formula & case & functional & remark & reaction energy (electronic) [eV] & reaction Gibbs energy at 200 °C with all gaseous species at partial pressures of 1 bar [eV] & reaction Gibbs energy at 300 °C with all gaseous species at partial pressures of 1 bar [eV] & reaction Gibbs energy at 400 °C with all gaseous species at partial pressures of 1 bar [eV] \\
\hline
reaction Ru(PF3)5(g) + 15 chd(g) → Ru(s) + 15 C6H6(g) + 5 PH3(g) + 15 HF(g) & chd: 1,3-cyclohexadiene & RPBE//rev-vdW-DF2 & this method missed its lab check, putting depositions too far uphill & 2.73 & -11.74 & -14.34 & -16.96 \\
reaction 1/2 Al(CH3)3(g) + 1/2 [RhCl3]2(g) → Rh(s) + 1/2 AlCl3(g) + 3/2 CH3Cl(g) & - & RPBE//rev-vdW-DF2 & this method missed its lab check, putting depositions too far uphill & -2.69 & -3.10 & -3.18 & -3.26 \\
MoF₆(g) + 3/2 SiH₄(g) → Mo(s) + 3/2 SiF₄(g) + 3 H₂(g) & - & optB88-vdW//rev-vdW-DF2 & this method missed its lab check, putting depositions too far uphill & -6.16 & -7.23 & -7.44 & -7.65 \\